DFT results

hybrid DFT (HSE06) predicts that Al<sub>2</sub>Cu (010) (P2<sub>1</sub>/m) (film thickness 8.4 Å) (remark: doubtful) has a density of states within about 0.2 eV of the Fermi level of 0.218 states/eV per atom.

DFT (r2SCAN) predicts that LaYO<sub>2</sub> (R-3m) has a volume of 20.9 Å³ per atom.

PET-OMat-S (machine-learned potential) predicts that In<sub>2</sub>AlPAs<sub>2</sub> (10-10) (P-3m1) (film thickness 10.0 Å) has a surface energy of 0.39 J/m².

r²SCAN+SOC predicts that Bi substituting for P in Zr5Sn3P (P63/mcm) (1 in 4) (remark: doubtful: it includes the strain energy of another functional's geometry) has a substitution energy of 3.48 eV.